DFT results

orthorhombic B3InN2P2 (space group #25), -1.5% biaxial strain in the (010) plane | mBJ (remark: doubtful: the gap is so narrow that the bands may be crossed or inverted) | calculated electronic band gap: 0.11 eV
orthorhombic NaS4ScSn (space group #74) | HSE06 hybrid DFT | calculated density: 3.195 g/cm^3 | nearest-neighbor distance averaged over all atoms: 2.576 angstrom | a-axis length: 7.696 angstrom | cell length b: 7.741 angstrom | c-axis lattice parameter: 10.99 angstrom | mean distance between the sodium site and the 4 closest atoms: 2.626 angstrom
Sc4IrCoNi2 (space group R-3m) | MACE-MPA-0 (machine-learned potential) | mean atomic volume: 16.0 A^3/atom
O1-NiO2, +1.6% uniaxial strain along [1-100], other dimensions held | rVV10 (remark: doubtful: it relaxed to a cell whose proportions differ from the given one's by over 8%) | directional harmonic mean hole mass ⟨1/mh*⟩⁻¹: 3.183 m_0 | elastic strain energy: 2.670 meV/atom | uniaxial stress (tension positive): 5.290 GPa